Calculated properties

Compound	System	Functional	Remark	Result
Mg at the Σ13 (510)[001] symmetric tilt grain boundary in fcc Al	one segregated atom for every 1.22 nm² of boundary	DFT-PBEsol	only its sign in r2SCAN was checked against measurements	Rice-Wang change in the work of separation per solute atom (negative if embrittling) (solute at its most stable site on either fracture surface) 0.17 eV
Ni substituting for W at the (112)[1-10] symmetric tilt grain boundary in C11b WSi2	one solute atom per 0.82 nm²	DFT-r2SCAN	not checked against measurements	Rice-Wang change in the work of separation per solute atom (negative if embrittling) (solute at its most stable site on either fracture surface) -1.64 eV; change in the work of separation per area (solute at its most stable site on either fracture surface) -0.32 J/m²; free-surface segregation energy from a substitutional site in bulk WSi2 (negative if bound) (solute at its most stable site on either fracture surface) -2.27 eV
Ta at the coincidence interface of Ir(111) with Ta-terminated WC-type TaN(0001)	one solute per 1.02 nm² of interface, lattice-matched at 16:13 surface cells with a 13.9° twist, mismatch strain of 2.7% and 2.7% taken up by TaN	RPBE	the same calculation in r2SCAN missed its lab check; an idealized interface, with no sites tried inside the TaN; the conductor would break within itself first	Rice-Wang change in the work of separation per solute atom (negative if embrittling) (solute on the TaN fracture surface) 3.09 eV
Ti substituting for Sc at the coincidence interface of Al3Sc(111) with Si-terminated 3C-SiC(111)	one solute atom per 1.16 nm², matched at 4:13 surface cells, rotated by 13.9°, SiC strained by 4.1% and 4.1%	DFT-r2SCAN	this method missed its lab check; an idealized interface, with no sites tried inside the SiC; the conductor would break within itself first; includes a transfer of charge that parted faces wouldn't have	Rice-Wang change in the work of separation per solute atom (negative if embrittling) (solute on the SiC fracture surface) 2.72 eV; change in the work of separation per area (solute on the SiC fracture surface) 0.38 J/m²
O substituting for N at the Σ5 (310)[001] symmetric tilt grain boundary in rock-salt TiN	one segregated atom for every 0.57 nm² of boundary	DFT-PBEsol	not checked against measurements	Rice-Wang change in the work of separation per solute atom (negative if embrittling) (solute at its most stable site on either fracture surface) -0.18 eV
Ga solute at the Σ9(221)[1-10] STGB in bcc Mo	one segregated atom for every 0.89 nm² of boundary	RPBE	only its sign in r2SCAN was checked against measurements	Rice-Wang change in the work of separation per solute atom (negative if embrittling) (solute at its most stable site on either fracture surface) -0.78 eV
Zn segregated to the Ir(111)/Ru(0001) coherent interface	solute coverage 1 atom per 0.77 nm², 1:1 coincidence cell, 0° rotation, Ru strained 0.5% and 0.5%	DFT-r2SCAN	this method missed its lab check; an idealized interface, with no sites tried inside the Ru; the conductor would break within itself first	Rice-Wang change in the work of separation per solute atom (negative if embrittling) (solute on the Ir fracture surface) -0.62 eV; change in the work of separation per area (solute on the Ir fracture surface) -0.13 J/m²
interstitial B at the coincidence interface of Al3Sc(111) with N-terminated WC-type TaN(0001)	one solute per 0.87 nm² of interface, lattice-matched at 1:4 surface cells with a 0° twist, mismatch strain of -1.6% and -1.6% taken up by TaN	DFT-PBEsol	the same calculation in r2SCAN missed its lab check; an idealized interface, with no sites tried inside the TaN; the conductor would break within itself first; the fracture surfaces are metastable	Rice-Wang change in the work of separation per solute atom (negative if embrittling) (solute on the Al3Sc fracture surface) -0.82 eV
P replacing Cu at the metastable variant of the coincidence interface between θ-CuAl2(001) with Al termination and WC-type TaN(0001) with N termination	one solute per 1.08 nm² of interface, lattice-matched at 3:15 surface cells with a 15° twist, mismatch strain of 0.1% and -3.7% taken up by TaN	DFT-r2SCAN	this method missed its lab check; an idealized interface, with no sites tried inside the TaN; the clean interface may be only metastable; a lower structure may exist; the fracture surfaces are metastable; a lower, rearranged form isn't counted; may depend strongly on the coverage; the conductor would break within itself first	Rice-Wang change in the work of separation per solute atom (negative if embrittling) (solute on the CuAl2 fracture surface) -0.60 eV; change in the work of separation per area (solute on the CuAl2 fracture surface) -0.09 J/m²
Mo at the Ir(111)‖3C-SiC(111) coincidence interface, SiC being Si-terminated	one solute per 0.77 nm² of interface, lattice-matched at 4:3 surface cells with a 30° twist, mismatch strain of 1.9% and 1.9% taken up by SiC	DFT-PBEsol	the same calculation in r2SCAN missed its lab check; an idealized interface, with no sites tried inside the SiC; the conductor would break within itself first	Rice-Wang change in the work of separation per solute atom (negative if embrittling) (solute on the Ir fracture surface) -0.25 eV
Si-site Sb at the commensurate tetragonal MoSi2(110)/TiN(111) heterointerface, N-terminated on the TiN side	one solute per 0.71 nm² of interface, lattice-matched at 4:9 surface cells with a 0.1° twist, mismatch strain of 0.9% and 0.6% taken up by TiN	DFT-r2SCAN	this method missed its lab check; an idealized interface, with no sites tried inside the TiN; the fracture surfaces are metastable	Rice-Wang change in the work of separation per solute atom (negative if embrittling) (solute on the MoSi2 fracture surface) -1.45 eV; change in the work of separation per area (solute on the MoSi2 fracture surface) -0.33 J/m²
Co-segregated Cu(111)/Ti(0001) coincidence interface	solute coverage 1 atom per 0.66 nm², 4:3 coincidence cell, 30° rotation, Ti strained -0.6% and -0.6%	DFT-r2SCAN	this method missed its lab check; an idealized interface, with no sites tried inside the Ti; the conductor would break within itself first	Rice-Wang change in the work of separation per solute atom (negative if embrittling) (solute on the Ti fracture surface) 0.04 eV; change in the work of separation per area (solute on the Ti fracture surface) 0.01 J/m²
Hf at the Cu(111)/TaN(0001) coincidence interface with Ta-terminated WC-type TaN	one solute per 0.66 nm² of interface, lattice-matched at 4:3 surface cells with a 30° twist, mismatch strain of -0.6% and -0.6% taken up by TaN	RPBE	the same calculation in r2SCAN missed its lab check; an idealized interface, with no sites tried inside the TaN; the conductor would break within itself first	Rice-Wang change in the work of separation per solute atom (negative if embrittling) (solute on the TaN fracture surface) 0.48 eV
Co substituting for Al at the coincidence interface of NiAl(110) with O-terminated α-quartz SiO2(0001)	one solute atom per 1.74 nm², matched at 15:8 surface cells, rotated by 30°, SiO2 strained by 2.9% and 0.8%	DFT-r2SCAN	this method missed its lab check; an idealized interface, with no sites tried inside the SiO2; the partner has distorted; the conductor would break within itself first; the fracture surfaces are metastable; the bare oxygen-rich face may have a lower form	Rice-Wang change in the work of separation per solute atom (negative if embrittling) (solute on the NiAl fracture surface) -0.39 eV; change in the work of separation per area (solute on the NiAl fracture surface) -0.04 J/m²
Mg substituting for Al at the coincidence interface of Al-terminated θ-CuAl2(001) with two sheets of graphene	solute coverage of one atom per 1.08 nm², surface unit cells matched 3:20, relative rotation 15°, 3.5% and -0.4% strain on graphene	RPBE+D4	the same calculation in r2SCAN missed its lab check; an idealized interface, with no sites tried inside the graphene; its dispersion energy is unsure; its electronic state is unsure	Rice-Wang change in the work of separation per solute atom (negative if embrittling) (solute on the CuAl2 fracture surface) 0.05 eV
Cr at the Σ11 (113)[1-10] symmetric tilt grain boundary in fcc Rh	one solute atom per 0.84 nm²	DFT-r2SCAN	only its sign was checked against measurements	Rice-Wang change in the work of separation per solute atom (negative if embrittling) (solute left where the cleavage finds it) 0.07 eV; change in the work of separation per area (solute left where the cleavage finds it) 0.01 J/m²
Ti on the Si sublattice at the Σ5 (310)[001] symmetric tilt GB of CoSi2 with the fluorite structure	one segregated atom for every 0.89 nm² of boundary	DFT-r2SCAN	not checked against measurements; the host has moments that may be an artifact; the fracture surfaces are metastable	Rice-Wang change in the work of separation per solute atom (negative if embrittling) (solute at its most stable site on either fracture surface) 0.08 eV; change in the work of separation per area (solute at its most stable site on either fracture surface) 0.01 J/m²; free-surface segregation energy from a substitutional site in bulk CoSi2 (negative if bound) (solute at its most stable site on either fracture surface) -1.31 eV
tin segregated at the Ru(0001)∥Ta-terminated WC-type TaN(0001) coincidence interface	one solute per 1.01 nm² of interface, lattice-matched at 16:13 surface cells with a 13.9° twist, mismatch strain of 2.2% and 2.2% taken up by TaN	DFT-r2SCAN	this method missed its lab check; an idealized interface, with no sites tried inside the TaN; the host has moments that may be an artifact; the conductor would break within itself first	Rice-Wang change in the work of separation per solute atom (negative if embrittling) (solute on the Ru fracture surface) -2.08 eV; change in the work of separation per area (solute on the Ru fracture surface) -0.33 J/m²
Mg at the Σ27 (115)[1-10] symmetric tilt grain boundary in fcc Cu	one solute atom per 1.00 nm²	DFT-PBEsol	only its sign in r2SCAN was checked against measurements	Rice-Wang change in the work of separation per solute atom (negative if embrittling) (solute at its most stable site on either fracture surface) -0.36 eV
RuAl (CsCl prototype), Σ5 (210)[001] symmetric tilt GB, Ti on Ru site	one segregated atom for every 1.19 nm² of boundary	DFT-PBEsol	not checked against measurements	Rice-Wang change in the work of separation per solute atom (negative if embrittling) (solute at its most stable site on either fracture surface) -0.46 eV
F at the coincidence interface of Cu(111) with Ti-terminated TiN(111)	one solute atom per 0.66 nm², matched at 4:3 surface cells, rotated by 30°, TiN strained by -2.4% and -2.4%	DFT-r2SCAN	this method missed its lab check; an idealized interface, with no sites tried inside the TiN; the conductor would break within itself first	Rice-Wang change in the work of separation per solute atom (negative if embrittling) (solute on the Cu fracture surface) -0.79 eV; change in the work of separation per area (solute on the Cu fracture surface) -0.19 J/m²
Sb substituting for Si at the coincidence interface of tetragonal MoSi2(110) with Ru(0001)	solute coverage 1 atom per 1.24 nm², 7:19 coincidence cell, 4.2° rotation, Ru strained 1.6% and 1.3%	DFT-r2SCAN	this method missed its lab check; an idealized interface, with no sites tried inside the Ru; the conductor would break within itself first	Rice-Wang change in the work of separation per solute atom (negative if embrittling) (solute on the MoSi2 fracture surface) -2.09 eV; change in the work of separation per area (solute on the MoSi2 fracture surface) -0.27 J/m²
interstitial B at the (011) twin boundary in C54 TiSi2	one solute atom per 1.13 nm², with a the shortest axis and c the longest	DFT-r2SCAN	not checked against measurements; the fracture surfaces are metastable; may depend strongly on the coverage	Rice-Wang change in the work of separation per solute atom (negative if embrittling) (solute at its most stable site on either fracture surface) -1.09 eV; change in the work of separation per area (solute at its most stable site on either fracture surface) -0.15 J/m²; free-surface segregation energy from an interstitial site in bulk TiSi2 (negative if bound) (solute at its most stable site on either fracture surface) -1.18 eV
phosphorus substituting for cobalt at the coincidence interface between Si-terminated CoSi2(111) and Ti(0001)	solute coverage 1 atom per 0.86 nm², 7:12 coincidence cell, 10.9° rotation, Ti strained -2.2% and -2.2%	DFT-PBEsol	the same calculation in r2SCAN missed its lab check; an idealized interface, with no sites tried inside the Ti; the partner has distorted; the fracture surfaces are metastable; may depend strongly on the coverage; the interface was relaxed in a higher electronic state; the conductor would break within itself first	Rice-Wang change in the work of separation per solute atom (negative if embrittling) (solute on the Ti fracture surface) -1.91 eV
Ru at the Σ5 (210)[001] symmetric tilt grain boundary in bcc W	one solute atom per 0.90 nm²	DFT-PBEsol	only its sign in r2SCAN was checked against measurements	Rice-Wang change in the work of separation per solute atom (negative if embrittling) (solute at its most stable site on either fracture surface) -0.23 eV
P at the coincidence interface of Ir(111) with N-terminated wurtzite AlN(000-1)	one solute atom per 0.77 nm², matched at 4:3 surface cells, rotated by 30°, AlN strained by 1% and 1%	DFT-PBEsol	the same calculation in r2SCAN missed its lab check; an idealized interface, with no sites tried inside the AlN; the fracture surfaces are metastable	Rice-Wang change in the work of separation per solute atom (negative if embrittling) (solute on the Ir fracture surface) -1.54 eV
interstitial F at the coincidence interface of B20 CoSi(001) with TiN(001)	one solute per 0.77 nm² of interface, lattice-matched at 4:9 surface cells with a 0° twist, mismatch strain of -2.4% and -2.4% taken up by TiN	DFT-r2SCAN	this method missed its lab check; an idealized interface, with no sites tried inside the TiN; r2SCAN probably overstates its magnetism; may not be fully relaxed; the host has moments that may be an artifact; the interface was relaxed in a higher electronic state	Rice-Wang change in the work of separation per solute atom (negative if embrittling) (solute on the CoSi fracture surface) -1.83 eV; change in the work of separation per area (solute on the CoSi fracture surface) -0.38 J/m²
Mo substituting for Al at the Σ5 (310)[001] symmetric tilt grain boundary in θ-CuAl2	one segregated atom for every 0.91 nm² of boundary	DFT-PBEsol	not checked against measurements	Rice-Wang change in the work of separation per solute atom (negative if embrittling) (solute left where the cleavage finds it) 0.90 eV
Mn at the coincidence interface of Mo(110) with Ti(0001)	one solute atom per 1.05 nm², matched at 15:14 surface cells, rotated by 0.4°, Ti strained by 1.4% and -0.6%	RPBE	the same calculation in r2SCAN missed its lab check; an idealized interface, with no sites tried inside the Ti; the partner has distorted; the host has moments that may be an artifact	Rice-Wang change in the work of separation per solute atom (negative if embrittling) (solute on the Ti fracture surface) 1.38 eV
substitutional Cu_Al at the coincidence boundary between NiAl (110) and two graphene sheets	solute coverage of one atom per 1.04 nm², surface unit cells matched 9:20, relative rotation 30°, 0.8% and -1.2% strain on graphene	rev-vdW-DF2	the same calculation in r2SCAN missed its lab check; an idealized interface, with no sites tried inside the graphene	Rice-Wang change in the work of separation per solute atom (negative if embrittling) (solute on the NiAl fracture surface) -0.01 eV
Mg at the Σ5 (310)[001] symmetric tilt grain boundary in fcc Ir	one solute atom per 0.94 nm²	RPBE	only its sign in r2SCAN was checked against measurements	Rice-Wang change in the work of separation per solute atom (negative if embrittling) (solute left where the cleavage finds it) -0.02 eV
cobalt segregated at the Mo(110)∥TiN(001) coincidence interface	one solute per 0.84 nm² of interface, lattice-matched at 12:10 surface cells with a 26.2° twist, mismatch strain of -1.9% and -4.1% taken up by TiN	DFT-PBEsol	the same calculation in r2SCAN missed its lab check; an idealized interface, with no sites tried inside the TiN; the fracture surfaces are metastable	Rice-Wang change in the work of separation per solute atom (negative if embrittling) (solute on the TiN fracture surface) 4.10 eV